Simulation summary

- silver cobalt iodide Ag2CoI4 (P-42m, #111), ferromagnetic alignment: HSE net moment 0.43 μB per atom
- zirconium hafnium sulfide ZrHf2S (Cmcm, #63): r²SCAN elastic Debye temperature 305.5 K